Computed values

Q: What does r2SCAN give for Sr2BiO4 (strontium bismuth oxide) (#55)?
A: The density is 6.57 g/cm³, the energy above competing phases is 41 meV/atom, the cohesive energy is 4.72 eV/atom and the states at Fermi level is 0.29 per eV per atom.

Task: estimate the LDA result for Sc2WOs3 (P63/mmc).
Answer: density 14.29 g/cm³, energy above competing phases 9 meV/atom and states at Fermi level 0.92 per eV per atom